LTT La$_2$NiO$_4$ was studied in r2SCAN+U, where its theoretical minimum vertical gap between the valence and conduction bands equals 2.97 eV.
Within HSE06+D3, CO$_2$-III in Cmce, no. 64 is found to have a theoretical minimum vertical gap between the valence and conduction bands of 8.79 eV, a density of 1.58 g/cm³ and an E$_{compound}$ − E$_{competing}$ phases of 7 meV/atom. Experimentally, CO2 (solid, Pa-3) has a density of 1.568 g/cm³ (solid).